First-principles data

HSEsol run on RbInTe2, (101) film, t ≈ 8 Å, outermost Rb atoms replaced with K finished: electron affinity (EA) = 3.22 eV
r2SCAN run on GeSc2S4 (I-4m2), (100) surface, 7.8 Å film (remark: doubtful: it includes the strain energy of another functional's geometry) finished: surface energy = 0.40 J/m²
optB88-vdW run on Pd4Ni2Ge3 (Amm2) finished: heat of formation = -0.37 eV/atom
PBEsol run on AgCu2Sn (Amm2), As substituting for Sn (site 2 of 2), 12.5% As finished: lattice parameter along the a axis = 4.323 Å, length of lattice vector b = 5.646 Å, unit cell dimension c = 10.07 Å, mean distance between the dopant and its 12 nearest neighbours = 2.807 Å, change in cell volume per atom = -0.340 %
PBEsol run on TiMo, (010) film, film thickness ~12 Å, {110}-oriented with respect to the parent cubic axes, Ni in place of the outermost Ti finished: net magnetic moment μ = 0.00 Bohr magnetons per atom
PBEsol run on CdCu2SiSe4 (Pmn21) finished: average volume per atom = 22.0 A^3/atom
PBEsol run on ZnHgSSe (R3m), (11-20) facet, 8.1 Å thick film finished: average distance from each atom to its closest neighbor = 2.365 Å, separation of the film's two opposite outermost atomic planes = 6.664 Å, min. internuclear distance = 2.258 Å
PBEsol run on Hf3Si3P8 (Imm2), Zr substituting for Hf (site 1 of 2), 1 in 6 finished: D(E) averaged from about 0.4 eV below to about 0.4 eV above E_F = 0.342 states/eV per atom
PBEsol run on Pt2GeSi (P4mm), (110) facet, 7.3 Å thick film finished: work function Φ = 5.03 eV
PBEsol run on trirutile magnesium ditantalate, (001) facet, 13.8 Å thick film finished: IP = 7.47 eV
PBE+D3(BJ) run on MoSSe (P-3m1), neutral Se-on-Mo antisite, 24-atom cell, from the pure elements finished: formation energy E_f = 5.56 eV
PBE run on Cu2NF (P-4m2), point defect C(N), 25% C substitution finished: D(E) averaged from about 0.4 eV below to about 0.4 eV above E_F = 0.332 states/eV per atom
MACE-MPA-0 (machine-learned potential) run on WMoSi4 (Cmmm) finished: bulk elastic modulus = 277 GPa
RPBE run on VCl3, sheet finished: net magnetic moment μ = 0.50 Bohr magnetons per atom
r2SCAN run on HfSnO4 (Pnc2), (010) surface, 7.3 Å film finished: electron affinity (EA) = 5.06 eV
PET-OMAD-S (machine-learned potential) run on Cu2Sb (P4/nmm), (001) surface, 12.3 Å film finished: surface energy = 0.50 J/m²